Computed values

gas-phase dissociative ionization e⁻ + BMe3(NH3) → BMe2(NH3)⁺ + CH3 + 2 e⁻ by B2GP-PLYP-D3(BJ)//ωB97X-D3(BJ) (remark: not checked against measurements) -> thermochemical threshold energy at 0 K 8.56 eV
amorphous In-Ga-Zn oxide (In:Ga:Zn = 1:2:1), In atom (bonded to 6 O; 3.68 Å from the defect) at an O vacancy (charge 0; the missing O was bonded to 3 Ga; nearest metals Ga at 1.6 Å, Ga at 1.8 Å, Ga at 2.4 Å, Zn at 2.7 Å and Ga at 3.5 Å) by HSE06 on r2SCAN geometries (remark: such values missed their lab check, which had only other elements; a learned potential made the glass) -> quadrupole coupling C_Q of ¹¹⁵In 205 MHz
gas-phase dissociation InH2(NEt2)⁻ → InH(NEt2) + H⁻ by ωB97M-V//ωB97X-D3(BJ) (remark: not checked against measurements) -> dissociation energy at 0 K 2.76 eV
neutral B atom interacting with a neutral Y atom in vacuum, lowest electronic state found by scalar-relativistic r2SCAN -> energy of the next electron configuration found above the lowest (0.45 Å apart) 0.97 eV, energy of the next electron configuration found above the lowest (1.5 Å apart) 0.73 eV, energy of the next electron configuration found above the lowest (1.6 Å apart) 0.46 eV, energy of the next electron configuration found above the lowest (2 Å apart) 0.43 eV
amorphous InGaZnO4, In atom (bonded to 6 O at 2.09 to 2.27 Å), defect-free, quenched sample 4 by HSE06 on r2SCAN geometries (remark: such values missed their lab check, which had only other elements; a learned potential made the glass) -> quadrupole coupling C_Q of ¹¹⁵In -132 MHz
double tellurium vacancy on adjacent sites of one atomic plane in suspended monolayer 2H-MoTe2 by HSE06 (remark: the spin is unsure; may be a broken-symmetry spin state; such sites, shapes and spins missed their lab check) -> net spin moment (charge -1) 3 μB
bare α-Al2O3 (0001) substrate, Hf atom (in HfI3; bonded to 3 I, and to 3 O of the surface) of reacted HfI4 (split into HfI3 (on Al and O) and I (on Al)), coverage 0.73 per nm² by r2SCAN ΔSCF on r2SCAN+rVV10 geometries (remark: its lab check passed, but had no case like this; its calibration, in a metal, may not carry over; other products may be lower; less sure, as electrons probably drifted into a level that the hole pulls down; less sure for a transition metal in a compound) -> core-level Hf 4f7/2 binding energy (from the vacuum level of the adsorbate-free surface, calibrated to one measured line) 22.79 eV
tin on the indium site near the interface of a-HfO2 on a-In2O3, 3.0 Å into the amorphous In2O3 from interface 1 by HSE06 (remark: one site in one model; a metastable level; the glass itself may hold the carrier; includes a wider rearrangement of the stack; this method missed its lab check) -> transition level above valence band of amorphous In2O3 (+3/+2) 2.01 eV, transition level above valence band of amorphous In2O3 (+2/+1) 0.37 eV
orthorhombic TaRuP (space group Pnma, #62), r2SCAN structure, axes b < a < c by r2SCAN+SOC -> mean Fermi velocity 3.24 ×10⁵ m/s
bare monoclinic WO3(001), ordered monolayer of the thiol C10H5F17S (R-SH → RS* + H*, R = 1H,1H,2H,2H-perfluorodecyl, H* on a surface anion), 1.84 molecules per nm², 1 per cell by BEEF-vdW on rev-vdW-DF2 geometries (remark: not checked against measurements; protons moved, so the layer isn't quite the equation's product) -> reaction energy per molecule (from the uncoated surface and the gas, negative if favourable) -1.38 eV
nitrogen substituted for oxygen at the 180° domain wall on the (11-20) plane of LiNbO3 (space group R3c), the Y wall, charge -1, defect at (0.25, 0.625, 0.875) of the non-polar parent's rhombohedral cell, one defect per 82 Å² of wall by HSE06 on r2SCAN+rVV10 geometries (remark: not checked against measurements) -> barrier for the same area of wall without the defect 0.219 eV
bare Mo(110), ordered monolayer of the alkyne C14H26 (R-C≡CH → RCC* + ½ H2, R = dodecyl), 4.77 molecules per nm², 1 per cell by optB88-vdW on rev-vdW-DF2 geometries (remark: this kind of calculation missed its lab check; such changes were mostly too negative; noisy by about 0.05 eV) -> change in work function on coating -0.81 eV
W (110), bare, reaction Mo(NMe2)4 → Mo(NMe2)3* + NMe2* (Mo(NMe2)4 = tetrakis(dimethylamido)molybdenum) at a full inhibitor layer of acetylacetone (enol) (bound by Hacac → C5H7O2* + ½ H2; 2.7 per nm²), 1.48 nm² cell, gas at 10 Pa by transition-state theory on optB88-vdW//r2SCAN+rVV10 (remark: not checked against measurements; a structure isn't fully relaxed; from a constrained structure, not a true saddle; its electronic state is in doubt; the inhibitors move aside, over an unknown barrier; with estimated vibrations) -> log10 of the rate constant of the reaction from the adsorbed state in s⁻¹ (250 °C) -46.2
Nb (space group Im-3m), free-standing 0.83 nm diameter [110] nanowire, 14 atoms per repeat by RPBE on rescaled r2SCAN geometries (remark: functionals differ widely on its moments) -> density of states at the Fermi level 1.13 states/(eV atom)
clean Si(001)-2×1, with one Sb atom just under the site, reaction SiH4(g) → SiH3* + H* (dissociative adsorption) at the two atoms of one dimer (bare Si and bare Si), 2.36 nm² cell by RPBE//r2SCAN+rVV10 (remark: r2SCAN+rVV10 missed its lab check on barriers; a barrierless path may exist; its electronic state is in doubt) -> activation barrier (from the adsorbed state) 0.39 eV, transition-state energy (relative to the separated reactants) 0.45 eV, reverse barrier 1.89 eV, overall barrier (largest rise from any state to a later one) 0.45 eV
ligand substitution [Co(H2O)6]²⁺ + C2F3O2⁻ ⇄ [Co(C2F3O2)(H2O)5]⁺ + H2O in aqueous medium, ligand, in any protonation state: trifluoroacetate by ωB97M-V/C-PCM//B3LYP-D4 with no outer waters (remark: the same calculation in ωB97M-V/SMD missed its lab check) -> log10 of the binding constant at 25 °C 5.5
an α-In2Se3-type monolayer of Ga2S3, relaxed from a polar start, fourfold metal below and sixfold above by PBEsol (remark: not checked against measurements) -> lattice constant 3.587 Å, thickness between its outer atomic planes 5.91 Å, height of the middle anion above the metals' mean 0.335 Å, out-of-plane 2D polarization (positive upward) -13.09 pC/m, electrostatic potential step (vacuum above minus below) -1.478 V
an adlayer of atomic P on Rh(111), 1.01 nm² cell by rev-vdW-DF2 (remark: the surface itself rearranges) -> mean formation energy per adsorbate (19.9 per nm², against PH3(g) and H2(g)) -0.74 eV
amorphous In-Zn oxide (In:Zn = 1:3), O atom (neighbours Zn at 1.91 Å (which has 4 O), Zn at 1.93 Å (4 O), Zn at 2.00 Å (4 O), In at 2.11 Å (6 O)), defect-free, quenched sample 3 by HSE06 ΔSCF on r2SCAN geometries (remark: not checked against measurements; a learned potential made the glass) -> core-level O 1s binding-energy shift (relative to its element's mean in the defect-free film) 0.05 eV
B-Ta2O5 (space group C2/c, #15), S_O center, on the 4e site with 2 Ta neighbours at a mean 1.91 Å by r2SCAN with HSE06 band edges (remark: an unsure finite-size correction; the host's gap is unsure) -> transition level above valence band (+6/0) 2.08 eV, transition level below conduction band (+6/0) 2.66 eV
the reaction AlH3* → AlH2* + H* on Al-terminated γ-TiAl(110) by rev-vdW-DF2 (remark: this method puts whole depositions too far uphill) -> reaction energy (each species adsorbed separately) -0.42 eV
ZnO (P63mc) with Sb on 2.78% of the Zn sites (1.2×10²¹ cm⁻³), periodic array of neutral dopants, at the undoped r2SCAN lattice, site symmetry 3m, no spin-orbit coupling by LAK on r2SCAN geometries (remark: the same calculation in HSE06 missed its lab check; another form is close in energy, and other methods may prefer it) -> rise of the absorption edge (undoped host with as many electrons in rigid bands) 1.319 eV, optical effective mass (undoped host with as many electrons in rigid bands) 0.469 m_e, unscreened plasma energy (undoped host with as many electrons in rigid bands) 1.86 eV
homogeneous gas-phase silylation step SiCl4 + SiHCl3 → Si2Cl6 + HCl by ωB97X-D3(BJ) -> reaction entropy at 298 K and 1 bar -13.3 J/(mol K), zero-point contribution to the reaction enthalpy -6.7 kJ/mol
conversion of adsorbed ScBr3 and adsorbed AlCl2 into adsorbed AlBrCl2 and adsorbed ScBr2 on Al/Sc-terminated Al3Sc(111) by r2SCAN+rVV10//rev-vdW-DF2 (remark: the same calculation in rev-vdW-DF2 missed its lab check; the barrier may be too low, as DFT didn't follow the whole path; the top lies below the separated reactants or products) -> activation barrier from the separately adsorbed reactants 0.57 eV